{"compound": "ZnCdTe₂", "space_group": "P4̄m2, tetragonal", "system": "under uniaxial strain of -3% in the [110] direction", "method": "DFT (PBEsol)", "CBM effective mass [mₑ]": 0.07}
{"compound": "Ta3WAs4", "space_group": "Cc", "method": "DFT (PBEsol)", "N(E) within ~0.4 eV of E_F [states/eV per atom]": 0.418}
{"compound": "PbSn2ZnS4", "space_group": "Pmm2", "method": "MS0", "remark": "doubtful: it includes the strain energy of another functional's geometry", "formation energy from the elements [eV/atom]": -0.35}
{"compound": "SrTaH₇", "space_group": "P2₁/m, monoclinic", "system": "12 GPa", "method": "vdW-DF-C09", "calculated electronic band gap [eV]": 0.75}
{"compound": "C6H14Te5", "space_group": "C2", "system": "at 3 GPa", "method": "HSE06+D3", "cell parameter a [Å]": 12.61, "unit cell dimension b [Å]": 7.668, "unit cell dimension c [Å]": 8.343, "crystal density [g/cm^3]": 3.899, "average nearest-neighbor distance [Å]": 1.346, "average first-shell bond length around the Te site [Å]": 1.669}
{"compound": "TiBr₂I₂", "space_group": "Cmmm, orthorhombic", "system": "under +3.6% shear between [001] and [100]", "method": "HSE06+D3", "calculated minimum direct band gap [eV]": 1.282, "hole effective mass (harmonic mean over directions) [mₑ]": 1.498, "elastic strain energy [meV atom⁻¹]": 0.439, "shear stress τ [GPa]": 0.114}
{"compound": "Co₃Pt₂Ni", "space_group": "P3m1, trigonal", "system": "constrained to the Ru₃Pt₂Ni lattice", "method": "PBEsol+DMFT", "largest long-lived d-shell local moment in the paramagnetic state [μ_B]": 1.730, "highest instantaneous on-site magnetic moment of the d electrons [μ_B]": 1.949, "quasi-particle mass in units of the bare band mass": 3.715}
{"compound": "Y₂ZnSnO₆", "space_group": "C2/m, monoclinic", "system": "7.5 GPa", "method": "hybrid DFT (HSE06)", "calculated minimum direct band gap [eV]": 4.684, "median optical transition energy [eV]": 10.55}
{"compound": "Lu3CP", "space_group": "Cmcm", "method": "BLYP", "remark": "doubtful: it includes the strain energy of another functional's geometry", "formation energy from the elements [eV/atom]": -0.83}
{"compound": "W2C", "space_group": "P-31m", "system": "-0.8% uniaxial strain along [0001]", "method": "DFT (r2SCAN)", "N(E) within ~0.2 eV of E_F [states/eV per atom]": 0.548, "elastic strain energy [meV atom⁻¹]": 0.929, "uniaxial stress (tension positive) [GPa]": -2.729}
{"compound": "monoclinic MoTe₂", "method": "r²SCAN+D3(BJ)", "maximum first-shell bond length around tellurium [Å]": 2.822}
{"compound": "MnN2O2", "space_group": "P-3m1", "method": "r²SCAN+rVV10+SOC", "magnetic moment [Bohr magnetons per atom]": 0.60}